Computed values

DFT-PBEsol run on CdSn3O4, two-dimensional crystal (remark: doubtful) finished: ionization potential = 4.54 eV